First-principles data

We ran DFT (r2SCAN) on an O atom (bonded to 2 Ga and 1 Zn; 3.57 Å from the defect) at interstitial H (charge +1; as a hydroxyl; nearest metals Zn at 2.4 Å, Zn at 2.5 Å, In at 2.6 Å, Ga at 2.9 Å and In at 3.0 Å) in a-InGaZnO4 (cooling rate 3 K/ps) (remark: not checked against measurements; a learned potential made the glass; includes a lasting rearrangement of the glass; without the cell's charged background, about 0.2 eV higher per unit of positive charge; with the core hole its sign may differ) and found that its initial-state contribution to the O 1s binding energy shift from the average over O atoms in the defect-free film is 0.39 eV and its initial-state oxygen 1s core-electron binding energy minus that of the same atom without the defect is 0.22 eV.